Calculations on Si: silicon with 1 C and 1 P added, and 3 Si removed, in charge state +1, structure b3ab78 with PBEsol yield an E − E_start of -0.28 eV.